First-principles data

TiGe3N5 in P3m1; r2SCAN; calculated density 5.41 g/cc; energy relative to competing phases 78 meV per atom; cohesive energy of the solid 4.96 eV per atom; electronic density of states at the Fermi level N(E_F) 0.08 per eV per atom
trigonal LiBa3RuMoO9 in P-3m1; r2SCAN+U+rVV10; average volume per atom 13.7 A^3/atom